Simulation summary

TASK on r2SCAN+rVV10 geometries gives 2H-WSe2 (P63/mmc) with P on 1% of the Se sites (3.2×10²⁰ cm⁻³) (bulk layered crystal, periodic array of neutral dopants, at the undoped r2SCAN+rVV10 lattice, no spin-orbit coupling) (remark: the same calculation in HSE06 missed its lab check) an optical effective mass of the undoped host at the same hole concentration in the rigid-band approximation of 0.819 m_e and an unscreened plasma energy of the undoped host in the rigid-band approximation at the same hole concentration of 0.737 eV.

r²SCAN gives InAlP2 (P-4m2) with Se on 6.25% of the P sites (1.4×10²¹ cm⁻³) (ordered alloy, periodic array of neutral dopants, at the undoped r2SCAN lattice, no spin-orbit coupling) (remark: not checked against measurements) an electron–dopant coupling strength (RMS matrix element × cell volume, Δk = 1.11 Å⁻¹, 0.14 eV from the CB edge) of 68 eV Å³.

HSE06 on r2SCAN geometries predicts that an O atom (bonded to 2 In and 2 Zn at 1.99 to 2.30 Å) in amorphous In-Zn-O with In:Zn = 5:1 (undefected host, quenched structure no. 7) (remark: such values missed their lab check; a learned potential made the glass) has a NQCC C_Q for ¹⁷O of 4.02 MHz.

PBEsol predicts that a supported Mn_2 cluster on θ-TaN(0001) terminated by a complete NH layer at the next N positions (non-reacted adsorption configuration) (remark: the same calculation in r2SCAN+rVV10 missed its lab check; rests on an intact structure that is metastable against reacting with the surface; an idealized termination) has a flat-lying to heaped or upright conversion energy of 1.13 eV.